RhTi3 [Cmcm], (001) facet, 17.5 Å film by r2SCAN+SOC → density of states within about 0.2 eV of the Fermi level 0.990 states/eV per atom
Nb2Ti2Ge7Si [C2] by DFT (r2SCAN) → density of states within about 0.4 eV of the Fermi level 0.334 states/eV per atom